Simulation summary

gaseous TiCl2(NH2)⁻, anion of: amidodichlorotitanium by ωB97M-V//ωB97X-D3(BJ) => ground-state spin multiplicity 3
gaseous Ni(dmap)2, dmap: 1-dimethylamino-2-propoxide by ωB97M-V//PBE0-D3(BJ) (remark: a ground state's spin is unsure) => ground-state spin multiplicity 1
gaseous GaMe(CF3)⁻, anion of: methyl(trifluoromethyl)gallium by ωB97M-V//ωB97X-D3(BJ) => ground-state spin multiplicity 1
gaseous VH3⁻, anion of: vanadium trihydride by ωB97M-V//ωB97X-D3(BJ) => ground-state spin multiplicity 4
gaseous Fe(C4H6)(CO)⁺, cation of: (butadiene)(carbonyl)iron by ωB97M-V//ωB97X-D3(BJ) => ground-state spin multiplicity 4
gaseous SiMe2(SMe)⁺, cation of: (methanethiolato)dimethylsilicon by ωB97M-V//ωB97X-D3(BJ) => ground-state spin multiplicity 1
gaseous RuF2(CO)⁻, anion of: carbonyldifluororuthenium by ωB97M-V//ωB97X-D3(BJ) => ground-state spin multiplicity 2
gaseous Sc(SH), name: (sulfanyl)scandium by ωB97M-V//ωB97X-D3(BJ) (remark: a ground state's spin is unsure; spin-contaminated) => ground-state spin multiplicity 1
gaseous Bi(OH)2 by ωB97M-V//PBE0-D3(BJ) => ground-state spin multiplicity 2
gaseous GaCl(NH3), name: amminechlorogallium by ωB97M-V//ωB97X-D3(BJ) => ground-state spin multiplicity 1
gaseous GaMe(NMe2)⁺, cation of: (dimethylamido)(methyl)gallium by ωB97M-V//ωB97X-D3(BJ) => ground-state spin multiplicity 1
gaseous V(tBu)4 by ωB97M-V//PBE0-D3(BJ) => ground-state spin multiplicity 2
gaseous HfF2(NMe2)⁺, cation of: (dimethylamido)difluorohafnium by ωB97M-V//ωB97X-D3(BJ) => ground-state spin multiplicity 1
gaseous TiF2 by ωB97M-V//PBE0-D3(BJ) => ground-state spin multiplicity 3
gaseous Cu(dmap)2, dmap: 1-dimethylamino-2-propoxide by ωB97M-V//ωB97X-D3(BJ) => ground-state spin multiplicity 2
gaseous TaCl2Br⁺, cation of: bromodichlorotantalum by ωB97M-V//ωB97X-D3(BJ) => ground-state spin multiplicity 2
gaseous IrCl(CO)2 by ωB97M-V//PBE0-D3(BJ) => ground-state spin multiplicity 1
gaseous Ni(MeCp)(OH), name: hydroxo(methylcyclopentadienyl)nickel by ωB97M-V//ωB97X-D3(BJ) => ground-state spin multiplicity 3
gaseous HfCpMe2⁻, anion of: (cyclopentadienyl)dimethylhafnium by ωB97M-V//ωB97X-D3(BJ) => ground-state spin multiplicity 1
gaseous Pt(OH)⁺, cation of: hydroxoplatinum by ωB97M-V//ωB97X-D3(BJ) => ground-state spin multiplicity 3
gaseous MoI3 by ωB97M-V//ωB97X-D3(BJ) => ground-state spin multiplicity 4
gaseous Ga(OiPr)2⁺, cation of: diisopropoxogallium by ωB97M-V//ωB97X-D3(BJ) => ground-state spin multiplicity 1
gaseous Re(O)Me⁻, anion of: methyloxorhenium by ωB97M-V//ωB97X-D3(BJ) (remark: a ground state's spin is unsure) => ground-state spin multiplicity 4
gaseous MoCp(NO)⁻, anion of: (cyclopentadienyl)(nitrosyl)molybdenum by ωB97M-V//ωB97X-D3(BJ) => ground-state spin multiplicity 4
gaseous CrCp2, name: bis(cyclopentadienyl)chromium by ωB97M-V//ωB97X-D3(BJ) => ground-state spin multiplicity 3
gaseous RhOCl, name: chlorooxorhodium by ωB97M-V//ωB97X-D3(BJ) => ground-state spin multiplicity 3
gaseous GeMe2 by ωB97M-V//PBE0-D3(BJ) (remark: a structure keeps a stray imaginary mode) => ground-state spin multiplicity 1
gaseous La(iPrCp)2⁻, anion of: bis(isopropylcyclopentadienyl)lanthanum by ωB97M-V//ωB97X-D3(BJ) (remark: a ground state's spin is unsure; spin-contaminated) => ground-state spin multiplicity 1
gaseous RuH2Cl⁻, anion of: chlorodihydridoruthenium by ωB97M-V//ωB97X-D3(BJ) => ground-state spin multiplicity 3
gaseous NF2⁻, anion of: nitrogen difluoride by ωB97M-V//ωB97X-D3(BJ) => ground-state spin multiplicity 1
gaseous WFCl4⁻, anion of: tetrachlorofluorotungsten by ωB97M-V//ωB97X-D3(BJ) => ground-state spin multiplicity 3
gaseous Ru(O)H2, name: dihydridooxoruthenium by ωB97M-V//ωB97X-D3(BJ) => ground-state spin multiplicity 3